DFT results

crystal, case, functional, remark, a_iso(⁷³Ge) [MHz], ⁷³Ge anisotropic hf coupling A_aniso (A∥ = A_iso + 2A_aniso) [MHz]
germanium-I, "hydrogen interstitial (Hᵢ), at the measured lattice, charge 0, spin 1/2, about D3d symmetry, nucleus: Ge with 4 Ge at 2.45 Å, 9.24 Å from the atom with the most spin, mean of 6 alike", HSE06, this charge is never the stable one; probably depends on the cell's size; the isotropic part lacks core polarization, -3.20, -0.02